First-principles data

Compound; Space group; Functional; Remark; Formation energy referenced to the I212121 phases of BeHF and MgHF [meV/atom]
Mg3BeH4F4; C2; r2SCAN meta-GGA; doubtful: the cell and its end members may not have kept one structure; 2.431